DFT results

formula	symmetry	method	single-crystal elastic constant C13 [GPa]	single-crystal elastic constant C33 [GPa]	single-crystal elastic constant C44 [GPa]	maximum atom-resolved spin moment [μB]	Poisson's ratio ν_H in the Hill approximation	polycrystalline longitudinal sound velocity [km s⁻¹]
Pt4Ni4Ga	I4/mmm	GGA-PBEsol	199.3	320.8	128.1	0.359	0.332	4.831